DFT results

Formula, Symmetry, System, Theory, Remark, Result
cubic magnesium rhodium antimonide MgRhSb, "F-43m, No. 216", -, DFT (r2SCAN), -, V/N 19.9 Å3/atom
Ta2MoCo9, P-3m1, "(0001) surface, 6.2 Å film", hybrid DFT (HSE06), doubtful, work function φ 4.98 eV